DFT results

bare Cu(111), reaction CH3O3S* → CH3O2S* + O* at a full inhibitor layer of methanesulfonic acid (bound by MeSO3H → CH3SO3* + ½ H2; 5.4 per nm²), 1.48 nm² cell
functional: r²SCAN+rVV10
remark: this method missed its lab check on layers' densities and losses; other bonds change too; the initial surface has a lower form; the products may lie far above their lowest places
reaction energy before product desorption: 0.70 eV

a-InGaZnO4 at a low density of 5.53 g/cm³, O atom (bonded to 3 In; to 4 In without the defect; 2.38 Å from the defect) at an O vacancy (charge 0; the missing O was bonded to 3 In and 1 Ga; nearest metals In at 1.7 Å, Ga at 1.8 Å, In at 2.4 Å, In at 2.6 Å and Zn at 3.3 Å)
functional: DFT (r2SCAN)
remark: such values missed their lab check; a learned potential made the glass
nuclear quadrupole coupling constant C_Q of ¹⁷O: 4.60 MHz
EFG asymmetry parameter η: 0.88

gaseous GaH(AsH3), name: (arsine)hydridogallium
functional: binary-encounter-Bethe (BEB) theory on Hartree-Fock orbitals with an ωB97M-V threshold
remark: not checked against measurements
maximum total electron ionization cross section σ_max: 9.51 Å²
electron energy at the ionization cross section maximum: 57 eV

cubic SrTiO3 (space group Pm-3m), interstitial H
functional: DD-RSH-CAM
remark: a lower state may be missing; this method missed its lab check on levels
zero-phonon energy for hole capture at a centre of charge 0: 3.93 eV
lattice relaxation energy for hole capture by the 0 charge state: 0.73 eV
mean phonon energy of the q → q + 1 hole-capture transition with q = 0: 95 meV
lower bound on the HR factor for hole capture at charge 0: 7.8
classical NMP hole-capture barrier (initial charge state 0): 3.48 eV
emission maximum assuming radiative hole capture by a center of charge 0: 3.20 eV

single F-for-O substitution in an amorphous oxide with cation composition In:Ga:Zn = 3:2:1, O site, originally CN = 4 with r(O–Ga) = 1.98, 2.11 Å and r(O–In) = 2.12, 2.19 Å, E_C − E_F = 0, w.r.t. ½F2 and ½O2
functional: hybrid DFT (HSE06)
remark: a learned potential made the glass; not checked against measurements; one site in one model; in a larger cell the conduction band may take its electrons
E^f (q = -1): 1.05 eV

Si(001)(2×1)-H, band of the Ge-B stretch of BH2 bonded to two Ge (mixed with the skeletal bend at GeH bonded to B, Ge and two Si; the higher in wavenumber of 2 such; one mode per cell) at the reacting site after the step BH3(g) + H* → BH2* + H2(g) (at a surface Ge atom next to Ge), 2.4 nm² surface cell
functional: rev-vdW-DF2
remark: the product may have lower forms
harmonic normal-mode frequency: 578 cm-1

clean W(110) vs. a-Si3N4, σ(NH2) = 4.3 nm⁻², σ(NH) = 4.3 nm⁻², initial uptake of tetrakis(ethylmethylamido)hafnium after the inhibitor aniline (100 Pa; a full layer wherever it stays), under 10 Pa of precursor
functional: transition-state theory on r²SCAN+rVV10 (no better than guessing on published processes)
remark: this method missed its lab check on sticking probabilities; first steps on ideal surfaces, not a film's selectivity; one patch of a glass that a learned potential made; the slab has a lower form; this approach missed its lab check on selectivity; uptake on W(110) is rough
log10(R_W(110)/R_Si3N4) for uptake at 150 °C: -1.8
log10(R_W(110)/R_Si3N4) for uptake at 250 °C: -2.1
log10(R_W(110)/R_Si3N4) for uptake at 350 °C: -2.2

(0001) surface of LaF3, ligand transfer F* + Hacac → acac* + HF, which hands acac to a top La atom (originally bonded to 9 F), 1.33 nm² supercell
functional: rev-vdW-DF2//r²SCAN+rVV10
remark: not checked against measurements; other bonds change too; the product has a lower form
overall reaction energy, separated reactants to separated products: 0.50 eV
energy of the desorbed gaseous product relative to its adsorbed state: 0.86 eV

a-Si3N4 (4.3 F nm⁻², 4.3 NH nm⁻²), etch step (*N)2SiF2 + HF(g) → (*N)SiF3 + *NH (HF breaking the Si-N back bond; once the site has reacted with 1 HF), cleavage of the 1.72 Å bond of the Si initially coordinated by F at 1.58 and 1.58 Å and N at 1.72 and 1.74 Å, cell area 1.16 nm²
functional: r²SCAN+rVV10
remark: its edge-sharing tetrahedra may be unusually reactive; one patch of a glass that a learned potential made; one site of one small amorphous model; the surface is metastable, as it has a lower form
zero-point term in the energy of reaction, referenced to the separated reactants: 0.12 eV

gaseous TiCpBr2, name: dibromo(cyclopentadienyl)titanium
functional: ωB97M-V without VV10//ωB97X-D3(BJ)
dipole moment μ: 3.95 D

Al(CH3CH(CH2)CH3)(Me-amd) adsorbed on Al-terminated θ-CuAl2(001), Me-amd: N,N'-dimethylacetamidinate
functional: optB88-vdW//rev-vdW-DF2
remark: the same calculation in rev-vdW-DF2 missed its lab check
E_f (vs. Al(s), CH4(g), NH3(g), H2(g)): 4.03 eV

gas-phase reaction HfCl3(NHtBu) → HfCl3 + NHtBu
functional: CCSD(T)//PBE0-D3(BJ)
remark: not checked against measurements
bond dissociation enthalpy at 298 K: 438.8 kJ/mol

interstitial O in a stack of orthorhombic Hf0.5Zr0.5O2 between W(001) electrodes with 6.0 more O per nm², in the outermost electrode plane at interface 2, 7.5×10¹³ cm⁻²
functional: LAK
remark: one site in one model
Bader charge of the O atom: -1.28 e

hydroxylated monoclinic ZrO2(-111) facet bearing 4.5 bridging OH groups per square nanometer, reaction C5H7O2* + H2O → Hacac + OH* at a full inhibitor layer of acetylacetone (enol) (bound by Hacac + OH* → C5H7O2* + H2O; 3.0 per nm²), 1.33 nm² surface unit cell, gas-phase pressure of 10 Pa
functional: transition-state theory on rev-vdW-DF2//r²SCAN+rVV10
remark: r2SCAN+rVV10 missed its lab check on layers' densities and losses; an upper limit; the loss may only thin the layer
lg(r_net / s⁻¹) per site, competing pathways excluded, T = 150 °C: -9.0
lg(r_net / s⁻¹) per site, competing pathways excluded, T = 250 °C: -7.3
lg(r_net / s⁻¹) per site, competing pathways excluded, T = 350 °C: -6.1
lg(r_net / s⁻¹) per site, competing pathways excluded, T = 450 °C: -5.2

the reaction CH3NH2* → CH2NH2* + H* on Ru(10-11)
functional: rev-vdW-DF2
remark: not checked against measurements
ΔE_r (each adsorbed species calculated separately): -0.40 eV

aqueous Ge-Ge hydrolysis in SiGe modeled as the Ge(SiH3)2(OH)-GeH3 cluster, microsolvated by 3 additional waters, in pure water, associative channel
functional: LC-ωPBE-D3(BJ)/SMD//B3LYP-D4
remark: this method missed its lab check
relative Gibbs energy of the pre-reactive complex (25 °C, separated reactants as zero): 13.7 kJ/mol
Gibbs free energy of the first intermediate (adduct) relative to the separated reactants at 25 °C: 140.4 kJ/mol
relative Gibbs energy of TS2 (Ge-Ge cleavage, 25 °C, separated reactants = 0): 158.8 kJ/mol
Gibbs free energy of the second intermediate (bond cleaved, new group on the central atom) relative to the separated reactants at 25 °C: 157.2 kJ/mol
relative Gibbs energy of IM3 at 25 °C (bond broken, new group bound to the center, separated reactants = 0): 146.6 kJ/mol
ΔG of the product complex vs. separated reactants (25 °C): 17.9 kJ/mol

amorphous 1:3:2 indium-gallium-zinc oxide, O atom (bonded to 2 Ga and 1 Zn; 3.49 Å from the defect) at interstitial H (charge -1; as H on metal; nearest metals Ga at 1.6 Å, Ga at 2.5 Å, Zn at 2.8 Å, Zn at 2.9 Å and Zn at 3.4 Å)
functional: HSE06 on r²SCAN geometries
remark: such values missed their lab check; a learned potential made the glass; usually not the lowest form at this charge; includes a lasting rearrangement of the glass
nuclear quadrupole coupling constant C_Q of ¹⁷O: -4.64 MHz

4H-SiC (P63mc) with Ge on 2.78% of the Si sites (1.3×10²¹ cm⁻³), periodic array of neutral dopants, site beside 4 C (hexagonal), at the undoped r2SCAN lattice, site symmetry 3m, no spin-orbit coupling
functional: DFT (r2SCAN)
remark: not checked against measurements; another form is close in energy, and other methods may prefer it
energy shift of the top of the valence band on doping, with the cores of the host atoms lined up: 0.010 eV
Bloch spectral weight of the VB edge: 99 %
fraction of the valence band edge state on germanium: 1.2 %
CBM shift upon doping, with host-core alignment: 0.023 eV
CBM spectral weight: 99 %
atom-projected weight of Ge at the conduction band edge E_C: 1.5 %

otherwise H-terminated diamond (111) surface, reaction C2H4(g) → C2H4* (addition to dangling bonds; one C atom bonds to each site) at two neighbouring top atoms (bare C and bare C), 0.88 nm² supercell
functional: r²SCAN+rVV10
length of the shorter of the two new C–C bonds in the product: 1.56 Å
d(C–C) in the product, longer of two new bonds: 1.56 Å

gaseous NiF(OH)⁺, quartet, cation of: fluoro(hydroxo)nickel
functional: ωB97M-V//ωB97X-D3(BJ)
remark: the doublet is spin-contaminated, so the true gap may differ much
ΔE_elec (doublet − quartet): 0.23 eV

oxygen vacancy in amorphous indium–gallium–zinc oxide (In:Ga:Zn atomic ratio 3:1:1), 4 In in the first coordination shell of the O site, averaged over 3 sites
functional: hybrid DFT (HSE06)
remark: a learned potential made the glass; not checked against measurements
lowest single-hop migration barrier of the vacancy in charge state +2: 0.46 eV

free pair of neutral tellurium and iridium atoms, lowest-lying state found, classical elastic scattering, repulsive part of the interaction, vs. relative kinetic energy
functional: scalar-relativistic ωB97M-V
remark: not checked against measurements
momentum transfer cross-section σ_mt at a collision energy of 100 eV: 5.69 Å²
momentum transfer cross-section σ_mt at a collision energy of 300 eV: 3.79 Å²
momentum transfer cross-section σ_mt at a collision energy of 1000 eV: 2.19 Å²
momentum transfer cross-section σ_mt at a collision energy of 3000 eV: 1.23 Å²

amorphous oxide of Ga and Zn in the atomic ratio 2:1, Zn atom (neighbours O at 1.91, 1.92, 2.01 and 2.04 Å; nearest metal Zn at 2.73 Å; 3.79 Å from the defect) at interstitial H (charge +1; as a hydroxyl; nearest metals Ga at 2.4 Å, Ga at 2.5 Å, Zn at 2.8 Å, Zn at 2.9 Å and Zn at 3.3 Å)
functional: r²SCAN ΔSCF
remark: not checked against measurements; a learned potential made the glass; includes a lasting rearrangement of the glass; without the cell's charged background, about 0.2 eV higher per unit of positive charge
Zn 2p binding energy relative to the average for zinc in the defect-free film: -0.06 eV

zinc blende SiC, Ni_Si, 1 × 10^20 defects per cm^3, each with charge -1 and 3 unpaired electrons, no phonon scattering by free carriers
functional: PBEsol (partly with r²SCAN force constants) + T-matrix and Boltzmann transport
remark: the same calculation in r2SCAN missed its lab check on dopants that give free carriers; the defect's scattering is probably a little low; leaves out scattering by the defect's spin or reorientation; may not be converged in the phonon mesh; from a small supercell, whose images affect the defect strongly
lattice thermal conductivity κ_L at 300 K for a boundary mean free path of 20 nm: 29.1 W/(m K)
lattice thermal conductivity κ_L at 300 K for a boundary mean free path of 100 nm: 63.3 W/(m K)
lattice thermal conductivity κ_L at 300 K for a boundary mean free path of 1000 nm: 112 W/(m K)